Within MS2, TiMo5Ir2 (P-4m2) is found to have a density of states within about 0.2 eV of the Fermi level of 0.968 states/eV per atom. Within OFR2, rhombohedral CuInSn₂O₆ (R3, No. 146) (remark: doubtful: it includes the strain energy of another functional's geometry) is found to have a formation energy of -1.45 eV/atom. Within r²SCAN+rVV10, triclinic C₈H₇ClO₂Ru (P1̄, No. 2) (under 4 GPa) (remark: doubtful) is found to have an electron effective mass of 2.95 m_e. tetragonal AgCd₂AlSe₄ (I4̄2m, No. 121) was studied in r2SCAN, where its elastic constant C33 equals 65.08 GPa, its elastic constant C44 equals 23.45 GPa, its Poisson's ratio (Hill average) equals 0.363, its longitudinal speed of sound in a polycrystal equals 3.842 km/s, its transverse speed of sound in a polycrystal equals 1.784 km/s and its elastic Debye temperature equals 200.1 K.